Formula	System	Method	Remark	Shortest In-O bond distance [Å]	Length of the longest indium–oxygen bond [Å]	Interatomic distance of the In-Cl bond (substrate to adsorbate) [Å]
bare (111) surface of cubic bixbyite In2O3	surface In atom (bonded to 5 O, and to Cl of the adsorbate; 0.8 Å below the adsorbate-free surface's top heavy atom) beside reacted HfCl4 (split into Cl3Hf (on In and O) and Cl (on In)), 0.56 nm⁻² coverage	r2SCAN+rVV10	other products may be lower	2.12	2.23	2.82